Simulation summary

- perovskite BaTiO3:K,Ta with 2 K_Ba and 2 Ta_Ti per 8 formula units, one special quasirandom structure, stress-free: r2SCAN+rVV10 (remark: not checked against measurements) energy relative to 0.75 perovskite BaTiO3 + 0.25 perovskite KTaO3 46.4 meV per formula unit